* monoclinic HfO2 (P2_1/c, No. 14), La replacing Hf next to a H interstitial, charge 0: DFT (r2SCAN) (remark: such values missed their lab check) O 1s initial-state CLS (binding-energy scale, perfect-crystal reference) of one atom at a distance of 3.3 Å from the defect centre -0.01 eV, O 1s initial-state CLS (binding-energy scale, perfect-crystal reference) of one atom at a distance of 3.4 Å from the defect centre -0.18 eV, O 1s initial-state CLS (binding-energy scale, perfect-crystal reference) of one atom at a distance of 3.6 Å from the defect centre -0.27 eV, O 1s initial-state CLS (binding-energy scale, perfect-crystal reference) of one atom at a distance of 3.7 Å from the defect centre -0.05 eV, O 1s initial-state CLS (binding-energy scale, perfect-crystal reference) of one atom at a distance of 4.4 Å from the defect centre 0.21 eV, O 1s initial-state CLS (binding-energy scale, perfect-crystal reference) of one atom at a distance of 5.0 Å from the defect centre 0.26 eV
* cubic Sc2O3 (Ia-3, No. 206), Al replacing Sc next to F replacing O, charge -1, on the Sc site with 6 O at 2.12 Å: DFT (r2SCAN) (remark: such values missed their lab check) initial-state ΔEB(O 1s), defective minus perfect crystal, for a single atom 2.0 Å from the defect centre (lower signed value of 2 site types there) -0.34 eV, initial-state O 1s core-level binding energy shift relative to the pristine crystal for an atom 2.0 Å from the defect center (higher value of 2 inequivalent site types at that distance) -0.21 eV, initial-state EB(defective) − EB(pristine) for O 1s, averaged over 2 atoms 2.2 Å from the defect center -0.27 eV, O 1s initial-state CLS (binding-energy scale, perfect-crystal reference) of one atom at a distance of 2.8 Å from the defect centre -0.15 eV, O 1s initial-state CLS (binding-energy scale, perfect-crystal reference) of one atom at a distance of 3.3 Å from the defect centre -0.20 eV, initial-state ΔEB(O 1s), defective minus perfect crystal, for a single atom 3.4 Å from the defect centre (lower signed value of 2 site types there) -0.34 eV